- [SeO₂(OH)₂] = [SeO₃(OH)]⁻ + H⁺ in aqueous solution: ωB97M-V/SMD//B3LYP-D4 with 12 explicit outer waters plus a DLPNO-CCSD(T) correction found without them (remark: the same calculation in ωB97M-V/SMD missed its lab check; the method's mean absolute error on like measurements is 1.9 log units; a structure keeps a stray imaginary mode; a species often fell apart among outer waters) pKa at 25 °C -2.8
- gas-phase dissociative electron attachment e⁻ + AsH2(vinyl) → AsH(vinyl) + H⁻: B2GP-PLYP-D3(BJ)//ωB97X-D3(BJ) (remark: not checked against measurements) thermochemical threshold energy at 0 K 2.38 eV
- reaction NiCp2(g) + SiH3CH3(g) → NiSi(s) + 11/5 CpH(g) + 7/5 H2(g): CCSD(T) with measured sublimation enthalpies and rev-vdW-DF2's formation energy of the solid reaction enthalpy at 298 K -0.55 eV
- amorphous multicomponent oxide with In, Ga and Zn cations in a mole ratio of 1:2:1, Ga atom (bonded to 5 O; to 4 O without the defect; 3.94 Å from the defect) at an O vacancy (charge +2; the missing O was bonded to 1 In and 2 Ga; nearest metals In at 1.8 Å, Ga at 2.1 Å, Ga at 2.9 Å, Zn at 3.2 Å and Ga at 3.3 Å): HSE06 on r2SCAN geometries (remark: such values missed their lab check; a learned potential made the glass) quadrupole coupling C_Q of ⁷¹Ga -36.4 MHz